DFT results

formula & space group & theory & result \\
\hline
CaMgAg & C2/m & r²SCAN & modulus of the magnesium nuclear quadrupole coupling e²Qq/h 2.44 MHz; highest Mg NQR frequency 0.690 MHz; V$_{zz}$(Ag) -6.28 ×10²¹ V/m²; Ag quadrupolar asymmetry parameter η$_{Q}$ 0.55 \\
C$_{8}$H$_{5}$CuN$_{7}$O$_{2}$ & P$\bar{1}$ & r2SCAN+rVV10 & stiffness matrix element C$_{45}$ 2.9 GPa; stiffness matrix element C$_{46}$ 0.1 GPa; stiffness matrix element C$_{56}$ 0.4 GPa \\
Cs$_{3}$ScO$_{3}$ & P2$_{1}$/c & r2SCAN+rVV10 & average volume per atom 24.2 Å³/atom \\
Re$_{3}$Te$_{4}$Br & P$\bar{1}$ & r2SCAN+rVV10 & mean net atomic charge of Re from Bader analysis 0.37 e; mean net atomic charge of Te from Bader analysis -0.15 e; mean net atomic charge of Br from Bader analysis -0.53 e \\
Ba$_{4}$Nd$_{4}$Zn$_{3}$PtO$_{15}$ & P6$_{3}$mc & r²SCAN & V$_{zz}$(Zn) 10.1 ×10²¹ V/m²; Zn quadrupolar asymmetry parameter η$_{Q}$ 0.04; modulus of the zinc nuclear quadrupole coupling e²Qq/h 29.9 MHz; highest Zn NQR frequency 8.98 MHz \\
Ca$_{4}$Pt$_{3}$Ag & Pmm2 & r²SCAN & V$_{zz}$(Ag) 7.73 ×10²¹ V/m²; Ag quadrupolar asymmetry parameter η$_{Q}$ 0.56 \\
MgAu$_{6}$Zn$_{2}$ & P$\bar{3}$m1 & r²SCAN & modulus of the zinc nuclear quadrupole coupling e²Qq/h 1.51 MHz; highest Zn NQR frequency 0.453 MHz \\
SbP$_{4}$O$_{12}$ & P2$_{1}$ & HSE06 & maximum absolute site-projected moment within Sb spheres 0.19 μ_B \\